DFT results

DFT (r2SCAN) predicts that a S atom occupying a Br lattice site (S_Br) (site 2 of 3) in CuFeBr3I in P1 (1 of 12 replaced) has a unit-cell edge length a of 5.819 Å, a cell parameter along the b axis of 5.892 Å, a cell parameter along the c axis of 6.777 Å, a mean distance between the dopant and its 2 nearest neighbours of 2.144 Å and a ΔV_atom/V_atom of -1.525 %.
DFT (r2SCAN) predicts that tin bismuth arsenide (SnBi2As) in C2/m has a unit-cell edge length a of 7.614 Å, a cell parameter along the b axis of 4.332 Å, a cell parameter along the c axis of 7.470 Å, a density ρ of 8.716 g/cm3, a mean NN distance of 3.040 Å and a mean separation ⟨d⟩ between arsenic and its 6 closest neighbors of 3.019 Å.
DFT (r2SCAN) gives a Ca atom occupying a Ba lattice site (Ca_Ba) in Ba-Zn-Ga compound BaZnGa in P6_3/mmc (1 of 8 replaced) a unit-cell edge length a of 4.387 Å, a cell parameter along the c axis of 10.08 Å, a mean distance between the dopant and its 12 nearest neighbours of 3.505 Å and a ΔV_atom/V_atom of -2.457 %.
DFT (r2SCAN) predicts that tantalum tungsten molybdenum nitride (TaWMo3N5) in P3m1 has a unit-cell edge length a of 2.880 Å and a cell parameter along the c axis of 14.28 Å.
DFT (r2SCAN) predicts that a Pb atom occupying an Al lattice site (Pb_Al) in scandium indium aluminum nitride (Sc4InAlN6) in P2/m (1 of 4 replaced) has a unit-cell edge length a of 5.526 Å, a cell parameter along the b axis of 3.189 Å, a cell parameter along the c axis of 7.736 Å, a mean distance between the dopant and its 6 nearest neighbours of 2.321 Å and a ΔV_atom/V_atom of 2.358 %.
DFT (r2SCAN) gives a Mg atom occupying a Ga lattice site (Mg_Ga) (site 1 of 3) in Fe-Ga compound FeGa in R-3m (1 of 13 replaced) a unit-cell edge length a of 12.54 Å, a cell parameter along the c axis of 7.702 Å, a mean distance between the dopant and its 12 nearest neighbours of 2.561 Å and a ΔV_atom/V_atom of 1.191 %.
DFT (r2SCAN) predicts that a Ge atom occupying an As lattice site (Ge_As) in Ni5SiAs in P4/mmm (1 of 4 replaced) has a unit-cell edge length a of 3.580 Å, a cell parameter along the c axis of 6.312 Å, a mean distance between the dopant and its 8 nearest neighbours of 2.351 Å and a ΔV_atom/V_atom of -0.122 %.
hybrid DFT (HSE06) gives Ca substituting for Mg in MgAlNO in Pca21 (1 in 8) a unit-cell edge length a of 5.570 Å, a cell parameter along the b axis of 6.412 Å, a cell parameter along the c axis of 5.084 Å, a mean distance between the dopant and its 4 nearest neighbours of 2.219 Å and a ΔV_atom/V_atom of 2.351 %.
DFT (r2SCAN) predicts that barium rhodium boride (Ba3Rh7B2) in C2/m has a unit-cell edge length a of 9.763 Å, a cell parameter along the b axis of 5.637 Å and a cell parameter along the c axis of 8.285 Å.
DFT (r2SCAN) gives Pd8ZnIn2 in C2/m a unit-cell edge length a of 14.04 Å, a cell parameter along the b axis of 4.116 Å, a cell parameter along the c axis of 6.204 Å, a density ρ of 11.06 g/cm3, a mean NN distance of 2.677 Å and a β angle of the conventional unit cell of 106.2 degrees.
DFT (r2SCAN) gives a Cr atom occupying a Ni lattice site (Cr_Ni) in a sheet of tin nickel fluoride (Sn2NiF6) (1 of 4 replaced) a unit-cell edge length a of 5.929 Å, a distance between the outermost atomic planes of 1.903 Å, a mean distance between the dopant and its 6 nearest neighbours of 1.927 Å and a relative variation of the area per atom of 2.366 %.
DFT (r2SCAN) predicts that In substituting for Ag in chalcopyrite AgAlS2 in I-42d (1 in 8) has a unit-cell edge length a of 5.852 Å, a cell parameter along the c axis of 10.20 Å, a mean distance between the dopant and its 4 nearest neighbours of 2.859 Å and a ΔV_atom/V_atom of 2.775 %.
DFT (PBEsol) predicts that a Bi atom occupying a S lattice site (Bi_S) in gadolinium sulfofluoride (GdSF) in P4/nmm (1 of 8 replaced) has a unit-cell edge length a of 3.832 Å, a cell parameter along the c axis of 6.947 Å, a mean distance between the dopant and its 13 nearest neighbours of 3.167 Å and a ΔV_atom/V_atom of 4.270 %.
DFT (r2SCAN) gives indium scandium thallium selenide (InScTl2Se4) in P2/m a unit-cell edge length a of 6.982 Å, a cell parameter along the b axis of 3.994 Å, a cell parameter along the c axis of 8.067 Å, a density ρ of 6.830 g/cm3, a mean NN distance of 2.887 Å and a mean separation ⟨d⟩ between indium and its 6 closest neighbors of 2.782 Å.
DFT (r2SCAN) predicts that Mn3Co4Al in I4/mmm has a unit-cell edge length a of 4.001 Å and a cell parameter along the c axis of 11.38 Å.
DFT (r2SCAN) predicts that the V-Os compound VOs in Pm-3m has a unit-cell edge length a of 3.002 Å.